DFT results

When the complex formed by carbon-site sulfur and silicon-site titanium in 4H-CSi (4H polytype, charge 0, spin 1, on the quasi-cubic site of C and the quasi-cubic site of Si, about C3v symmetry) is calculated with DFT-HSE06, the total spin population on the C atoms is 0.29 electrons, the total spin population on the S atoms is 0.11 electrons, the total spin population on the Si atoms is 0.36 electrons and the total spin population on the Ti atoms is 1.24 electrons.